Computed values

[hybrid DFT (HSE06)] Hg3ZrSe2Br6 [#14], (001) slab, thickness t = 20.3 Å: calculated band gap = 2.31 eV
[r²SCAN+D3(BJ)] Hf2ZrTiSe8 [#10], two-dimensional structure, 1 monolayer: calculated band gap = 0.42 eV
[hybrid DFT (HSE06)] Cd2Si2SbAs3 [C2]: calculated band gap = 1.17 eV
[hybrid DFT (HSE06)] Mn2Fe3Ni2 [#12], (100) slab, thickness t = 4.9 Å (remark: not the ground state): calculated band gap = 0.00 eV
[HSEsol] ordered Rb0.5Li0.5Cl [#63], (100) slab, thickness t = 8.2 Å: calculated band gap = 5.88 eV
[OFR2] Zr3ZnIn2 [#123], (110) slab, thickness t = 8.7 Å: calculated band gap = 0.00 eV
[hybrid DFT (HSE06)] Co2AgSn4 [#166], (10-11) slab, thickness t = 10.7 Å: calculated band gap = 0.00 eV
[hybrid DFT (HSE06)] Co2NiAg [#139], (100) slab, thickness t = 7.1 Å: calculated band gap = 0.00 eV
[DFT (r2SCAN)] Pd5Au2Zn2 [#12]: calculated band gap = 0.00 eV
[DFT (r2SCAN)] TiNi8 [I4/mmm], (100) surface, 3.7 Å film: calculated band gap = 0.00 eV
[WC] B2 CaHg: calculated band gap = 0.00 eV; vs experiment: band gap = 0 eV (B2 (CsCl type), a metal, no gap)
[hybrid DFT (HSE06)] MgHgPbSiP4 [#82]: calculated band gap = 1.44 eV
[PBEsol+SOC] Nb6Mn5Ru [Immm], (001) surface, 6.5 Å film: calculated band gap = 0.00 eV
[hybrid DFT (HSE06)] MnCu2Zn6 [#12], (010) slab, thickness t = 3.8 Å (remark: not the ground state): calculated band gap = 0.00 eV
[DFT-PBEsol] Mg4Sn3 [#71], (100) slab, thickness t = 8.1 Å: calculated band gap = 0.00 eV
[DFT (r2SCAN)] NiPtAl2O8 [#47]: calculated band gap = 0.00 eV